Relaxed structures from a DFT study of an ordered alloy with Ga on 1 of 8 In sites in InP (F-43m); neutral In7GaP8 cell of symmetry F-43m, in shear on (111) along [11-2]

They can include metastable forms, forms that only their symmetry keeps from distorting, and reference structures, such as a clean host or a free molecule. Many lattices were held, and may come from another functional.

The crystal with its guest (In7GaP8), relaxed in r2SCAN with the lattice free:
{"group": "R3m", "cell": {"a": 8.274, "c": 20.268}, "sites": [["Ga", "3a", 0, 0, 0.0001], ["In", "3a", 0, 0, 0.5], ["In", "9b", 0.0006, 0.5003, 0.4999], ["In", "9b", 0.1669, 0.3338, 0.3334], ["P", "3a", 0, 0, 0.375], ["P", "3a", 0, 0, 0.8804], ["P", "9b", 0.1667, 0.3334, 0.2083], ["P", "9b", 0.1738, 0.3476, 0.7066]]}
